First-principles data

Ag₃TiF₇ (space group #160)
functional: DFT-r2SCAN
electron DOS effective mass: 0.71 m0
conduction-band effective DOS at 300 K: 1.5e+19 cm⁻³
energy separation between the two lowest conduction bands: 0.72 eV
mh: 12 m0
hole density-of-states effective mass: 24 m0
effective DOS Nv (T = 300 K): 3e+21 cm⁻³

RaNp(PO₄)₂ (space group #15)
functional: r2SCAN shifted to the HSE06 gap
refractive index n for 589 nm light polarised nearly normal to the b–c plane: 1.77
n at 589 nm along the indicatrix axis 6° from the crystallographic c axis: 1.80
index of refraction along b at a wavelength of 589 nm: 1.81

Y₂Pt₉Sn (space group #123)
functional: DFT-r2SCAN
Pt–Pt nearest-neighbor distance: 2.83 Å
NN Pt–Sn separation: 2.83 Å
NN Y–Pt separation: 2.88 Å

VPd₈Cu₂ (space group #12)
functional: DFT-r2SCAN
net magnetic moment μ: 0.1 μB/atom